Simulation summary

DFT-HSE06 gives WFeP$_{2}$ (P-6m2) (remark: doubtful: it includes the strain energy of another functional's geometry) an energy per atom referenced to the P63/mmc atomic arrangement of 98.22 meV/atom.
MACE-MPA-0 (machine-learned potential) predicts that NbYN$_{2}$ (P3m1) (P3m1 ordered phase, 25% dissimilar pairs) has an energy per atom referenced to the P63/mmc atomic arrangement of 127.1 meV/atom.
BLYP gives NbScN$_{2}$ (P3m1) (remark: doubtful: it includes the strain energy of another functional's geometry) an energy per atom referenced to the P63/mmc atomic arrangement of 214.5 meV/atom.
DFT-HSE06 predicts that Sc$_{2}$GeTe (P3m1) (P3m1 ordered phase, 38% dissimilar pairs) (remark: doubtful: it includes the strain energy of another functional's geometry) has an energy per atom referenced to the P63/mmc atomic arrangement of 142.0 meV/atom.
DFT (LDA) predicts that MoZnN$_{2}$ (P-3m1) (remark: doubtful: it includes the strain energy of another functional's geometry) has an energy per atom referenced to the P63/mmc atomic arrangement of 311.3 meV/atom.
SOGGA gives ordered YAs$_{0.5}$Sb$_{0.5}$ (P-6m2) (remark: doubtful: it includes the strain energy of another functional's geometry) an energy per atom referenced to the P63/mmc atomic arrangement of 37.11 meV/atom.
HISS+SOC gives Lu$_{2}$AsTe (P-6m2) (remark: doubtful: it includes the strain energy of another functional's geometry) an energy per atom referenced to the P63/mmc atomic arrangement of 119.3 meV/atom.